Formula; Symmetry; Functional; Remark; ΔH_mix relative to SrCaZnAs2 (Cmc21) and SrCaZnBi2 (Cmc21) [meV atom⁻¹]
orthorhombic As1 Bi1 Ca1 Sr1 Zn1; #36; PBEsol+D3(BJ); doubtful: it includes the strain energy of another functional's geometry; -2.232